Computed values

With HSE06-D3(BJ)//r2SCAN+rVV10, we obtain for the reaction [C5H7O2]* + Mo(C6H6)2 → [C5H7O2]Mo(C6H6)* + C6H6 at a full inhibitor layer of acetylacetone (enol) (bound by Hacac + OH* → C5H7O2* + H2O; 3.6 per nm²) on amorphous Al2O3 with 7.2 OH per nm² (1.11 nm² cell) (remark: not checked against measurements; a structure isn't fully relaxed; from a constrained structure, not a true saddle; one patch of a glass that a learned potential made; the slab has a lower form; the top may be a constrained point on the way into the layer; the true top may be higher) a transition-state energy relative to the separated reactants of 1.50 eV.
Calculations on the reaction O-H* + Ru(EtCp)(dmpd) → O-Ru(EtCp)* + Hdmpd (Ru(EtCp)(dmpd) = (2,4-dimethylpentadienyl)(ethylcyclopentadienyl)ruthenium) at a full inhibitor layer of (dimethylamino)trimethylsilane (bound by SiMe3(NMe2) + H* → SiC3H9* + C2H7N; 2.8 per nm²) on amorphous SiO2 surface with an OH density of 4.1 nm⁻² (slab cell with a surface area of 1.45 nm²) with HSE06-D3(BJ)//r2SCAN+rVV10 (remark: not checked against measurements; from a constrained structure, not a true saddle; one patch of a glass that a learned potential made; the slab has a lower form) yield a transition-state energy relative to the separated reactants of 2.39 eV, a surface reaction barrier starting from the adsorbed state of 3.00 eV and a shift of the transition-state energy by the inhibitor, inhibited less uninhibited surface, each at its best site of 2.95 eV.